{"compound": "MgZnGa4O8", "space_group": "C2/m", "system": "neutral O interstitial, 28-atom cell, from the pure elements", "method": "HSE06 hybrid DFT", "remark": "doubtful: it includes the strain energy of another functional's geometry", "E_f [eV]": 2.72}
{"compound": "zirconium lead antimonide (Zr5Pb3Sb)", "space_group": "P6_3/mcm", "system": "neutral vacancy on the Zr sublattice (7-fold site), 36-atom supercell, referenced to the pure elements", "method": "BEEF-vdW", "remark": "doubtful: it includes the strain energy of another functional's geometry", "E_f [eV]": 1.46}
{"compound": "nickel silver sulfide (NiAgS4)", "space_group": "P2/c", "system": "neutral antisite S on the Ni sublattice, 24-atom supercell, referenced to the pure elements", "method": "MACE-MPA-0 (machine-learned potential)", "E_f [eV]": 1.57}
{"compound": "GaInZnSe3Te", "space_group": "P1", "system": "neutral interstitial In, 35-atom supercell, referenced to the pure elements", "method": "mBEEF", "remark": "doubtful: it includes the strain energy of another functional's geometry", "E_f [eV]": 2.50}
{"compound": "Zn4Cd2S3Se3", "space_group": "Pmm2", "system": "neutral vacancy on the Cd sublattice (next to 2 S and 2 Se), 24-atom supercell, referenced to the pure elements", "method": "r²SCAN+SOC", "remark": "doubtful: it includes the strain energy of another functional's geometry", "E_f [eV]": 3.91}
{"compound": "HgZn5Se6", "space_group": "R3", "system": "neutral Zn interstitial, 24-atom cell, from the pure elements", "method": "HSE06 hybrid DFT", "remark": "doubtful: it includes the strain energy of another functional's geometry", "E_f [eV]": 2.28}
{"compound": "K2GeF6", "space_group": "P-3m1", "system": "neutral F vacancy, 27-atom cell, from the pure elements", "method": "DFT (PBEsol)", "E_f [eV]": 4.93}
{"compound": "Sc2GeTe", "space_group": "R-3m", "system": "neutral O interstitial, 28-atom cell, from the pure elements", "method": "DFT (PBEsol)", "E_f [eV]": -2.78}